DFT results

Task: estimate the r2SCAN+rVV10 result for Mo_Nb in niobium oxytriiodide (NbOI3) (space group No. 5) (1 in every 6 substituted) (remark: doubtful: the result may have an error that comes from the set-up or the analysis).
Answer: maximum atom-resolved spin moment 0.474 μB

Q: What does WC give for the (11-20) surface of PtFeO2 (space group R-3m) (6.9 Å film) (remark: doubtful)?
A: The vacuum work function is 4.36 eV.

Task: estimate the r2SCAN+rVV10+SOC result for Ta5WRu6 intermetallic (space group No. 71) (remark: doubtful: it includes the strain energy of another functional's geometry).
Answer: E_f -0.37 eV/atom

Task: estimate the MS1 result for the (010) surface of MgHf3Pt2 intermetallic (space group No. 26) (film thickness 8.0 Å).
Answer: vacuum work function 3.65 eV